Simulation summary

optB88-vdW run on C3Si7 (Cm), +2.4% biaxial strain in the (001) plane finished: N(E) within ~0.2 eV of E_F = 0.093 states/eV per atom